At the PBEsol level, L12 TiNi3 (remark: without LO-TO splitting) shows a highest optical phonon frequency at Γ of 279 cm^-1.
According to PBEsol, Cd4SeS3 (Pm-3m) has an E_form of -0.5 eV per atom.
At the WC level, zinc thioaluminate (ZnAl2S4) (Fd-3m) shows an E_form of -1.1 eV per atom.
According to rSCAN, ZrTiVN3 (P-3m1) (P-3m1 order with 0% unlike pairs) (remark: doubtful: it includes the strain energy of another functional's geometry) has a total-energy difference E − E(ordered P3m1) of 1.031 meV atom⁻¹.
At the PET-OMat-S (machine-learned potential) level, CaVAsO6 (Cm) (remark: without LO-TO splitting) shows a highest optical phonon frequency at Γ of 957 cm^-1.
According to PBEsol, Li2Cl3 (R-3c) has a D(E) averaged from about 0.2 eV below to about 0.2 eV above E_F of 1.115 states/eV per atom.
At the PBE level, Li3SnC2 (Imm2) shows a volume of 17 A^3/atom.
At the r²SCAN level, MnFe2Pd4Ni5 (Pmm2) (-1% biaxial strain in the (001) plane) shows a D(E) averaged from about 0.4 eV below to about 0.4 eV above E_F of 0.549 states/eV per atom, a spin polarization near E_F of -49.32 % and a maximum site-projected spin moment of 3.746 Bohr magnetons.
At the SevenNet-0 (machine-learned potential) level, MgCd4Zn3O8 (Pm) (+2.4% uniaxial strain along [001]) shows a volume of 15 A^3/atom.
According to PBEsol, Ti4H5 (P-42m) (-3% biaxial strain in the (001) plane) has a computed VBM–CBM gap of 0.0 eV.
According to PBE, LaOs3Pb2 (P6/mmm) (at 3 GPa) has a volume of 21 A^3/atom.
According to PBE, NiAs-type CrSb (P63/mmc) (at 15 GPa) (remark: without LO-TO splitting) has a highest optical phonon frequency at Γ of 323 cm^-1.
According to PBE, Cd2SeTe (P-6m2) has a D(E) averaged from about 0.2 eV below to about 0.2 eV above E_F of 0.153 states/eV per atom and an average electron speed at the Fermi level of 3.736 10⁵ m/s.
According to r²SCAN, InGaPSb (Pmm2) (+0.8% biaxial strain in the (010) plane) (remark: doubtful: the gap is so narrow that the bands may be crossed or inverted) has a computed smallest direct gap of 0.044 eV.
At the PBE level, Pb4CGe3 (Amm2) (remark: without LO-TO splitting) shows a highest optical phonon frequency at Γ of 384 cm^-1.
At the LDA level, ZrTiI8 (P2) shows a directionally averaged hole effective mass (harmonic mean) of 0.475 m₀.